| Crystal | Space group | System | Theory | Result |
|---|---|---|---|---|
| AtCl2I | P-1, no. 2 | - | HSE06+D3(BJ) | energy of formation -0.37 eV/atom |
| HgCd5Se3Te3 | Pm | - | HSE | theoretical smallest direct gap 0.757 eV |
| Fe2LaSn | P63/mmc, no. 194 | - | r²SCAN | density of states within about 0.2 eV of the Fermi level 0.676 states/eV per atom; spin polarisation near the Fermi level -47.40 %; largest spin moment on one atom 2.667 μB |
| Ga2Na2SeTe3 | Fmm2, no. 42 | +2.4% biaxial strain parallel to (010), zero out-of-plane strain | DFT-LDA | mean electron mass 0.24 m_e |